G₀W₀@r2SCAN gives TlScS₂ [P6₃/mmc] (start: r²SCAN) a min. E_g^dir (G0W0, r2SCAN start) of 3.10 eV and a minimum direct gap minus fundamental gap from G0W0 on top of r2SCAN of 1.30 eV. G₀W₀@r2SCAN predicts that Sb₂AsS₂ [C2/m] (start: r²SCAN) has a min. E_g^dir (G0W0, r2SCAN start) of 0.86 eV and a minimum direct gap minus fundamental gap from G0W0 on top of r2SCAN of 0.21 eV.